DFT results

Within GGA-PBEsol, silicon atoms randomly occupying titanium lattice sites in TiSi (titanium monosilicide) (Pnma) (defect-to-lattice-site ratio 6.2:100, corresponding to 12% of the titanium positions) (remark: many defects may have changed form on relaxing) is found to have a typical spacing from one titanium atom to the closest other titanium atom of 3.15 angstrom, a typical d_NN(Ti→Si) of 2.54 angstrom and a typical spacing from one silicon atom to the closest other silicon atom of 2.38 angstrom.
Disorder due to antisite defects in Al2Ti (Cmmm) (S_LRO = 0.74, versus 1 for the ordered crystal and 0 for random site occupancy) was studied in GGA-PBEsol, where its typical spacing from one titanium atom to the closest other titanium atom equals 2.83 angstrom, its typical d_NN(Ti→Al) equals 2.73 angstrom and its typical spacing from one aluminum atom to the closest other aluminum atom equals 2.76 angstrom.